* CsThS3 [C2/m]: r2SCAN+rVV10 electron effective mass along the b axis 0.86 m_e, effective mass of electrons at an angle of 16° to the normal of the ab plane 1.5 m_e, electron effective mass in a direction tilted 16 degrees from the a axis 3.1 m_e
* Y2NiCu3Ga4 [P-4m2]: r2SCAN meta-GGA shortest Cu–Ga bond length 2.38 angstrom, shortest Ni–Ga bond length 2.39 angstrom, shortest Y–Cu bond length 3.11 angstrom
* Nb<sub>5</sub>Ta<sub>5</sub>W<sub>2</sub> [C2/m]: r2SCAN meta-GGA resistivity–mean free path product along the worst axis 9.18 ×10⁻¹⁶ Ω m²
* Ir<sub>4</sub>NiRh [P4/mmm]: r2SCAN meta-GGA resistivity–mean free path product along the worst axis 6.26 ×10⁻¹⁶ Ω m²
* quadruple perovskite CeCr<sub>4</sub>Cu<sub>3</sub>O<sub>12</sub>: r2SCAN+U n(Ce 5d) per atom summed over filled states 1.3, cerium 5d band centre (filled states only, Fermi level at zero) -4.52 eV, n(Ce 4f) per atom summed over filled states 0.9, cerium 4f band centre (filled states only, Fermi level at zero) -2.21 eV, n(Cu 3d) per atom summed over filled states 9.2, copper 3d band centre (filled states only, Fermi level at zero) -3.12 eV
* Ag5InF8 [I-4]: r2SCAN meta-GGA n(Ag 4d) per atom summed over filled states 9.9, DOS-weighted average of E − E<sub>VBM</sub> over occupied Ag 4d states -1.35 eV, n(In 5s) per atom summed over filled states 0.5, DOS-weighted average of E − E<sub>VBM</sub> over occupied In 5s states -6.55 eV, n(In 5p) per atom summed over filled states 0.5, DOS-weighted average of E − E<sub>VBM</sub> over occupied In 5p states -4.99 eV
* MnPt3 [P63/mmc]: r2SCAN meta-GGA ratio of absorption cross-section to particle volume for a small sphere suspended in water at wavelengths of 400 to 700 nm 14 μm²/μm³, ratio of absorption cross-section to particle volume for a small sphere suspended in water at wavelengths of 700 to 1350 nm 4.2 μm²/μm³
* AsLaP<sub>4</sub> [P2<sub>1</sub>/m]: HSE06 hybrid DFT calculated electronic band gap 0.6 eV
* CuNiPt<sub>2</sub>Ti<sub>2</sub>Zn<sub>2</sub> [P-4m2]: r2SCAN meta-GGA highest Zn NQR frequency 0.282 MHz
* BiKMo<sub>2</sub>O<sub>8</sub> [P-3m1]: r2SCAN + spin-orbit coupling E<sub>g</sub> (r2SCAN+SOC) 3.28 eV
* SrLi2SiTe4 [No. 121]: r2SCAN+rVV10 bulk-to-shear modulus ratio 1.95, longitudinal acoustic velocity 3.38 km s⁻¹, transverse speed of sound 1.87 km s⁻¹, average speed of sound 2.08 km s⁻¹, Debye temp. 200 K, κ<sub>min</sub> 0.41 W/(m·K)
* F<sub>5</sub>Ni<sub>3</sub>O [Pm]: r2SCAN+U magnetic moment 0.0 Bohr magnetons per atom
* Cs<sub>2</sub>Pd<sub>2</sub>Se<sub>4</sub>U [C2/m]: r2SCAN+rVV10 absolute value of the spin moment μ<sub>S</sub> at the U site (SOC included) 1.58 μ_B, net spin moment with SOC 1.25 μB per formula unit
* K<sub>2</sub>Li<sub>2</sub>PaTe<sub>4</sub> [C2/m]: r2SCAN+rVV10 n(K 3p) per atom summed over filled states 6.0, DOS-weighted average of E − E<sub>VBM</sub> over occupied K 3p states -14.57 eV, n(Pa 6d) per atom summed over filled states 2.5, n(Pa 5f) per atom summed over filled states 1.8, DOS-weighted average of E − E<sub>VBM</sub> over occupied Pa 5f states -0.70 eV, n(Te 5s) per atom summed over filled states 1.7
* C<sub>13</sub>H<sub>14</sub>N<sub>2</sub>O<sub>2</sub> [P-1]: r2SCAN+rVV10 shifted to the HSE06 gap n (λ = 589 nm, E at 44° to a) 1.62, RI at 589 nm (20° from the c axis) 1.79, n(589 nm) at 18° from the b axis 1.83
* Pd16SbP5 [P-1]: r2SCAN meta-GGA N(E<sub>F</sub>) including spin-orbit coupling 0.39 per eV per atom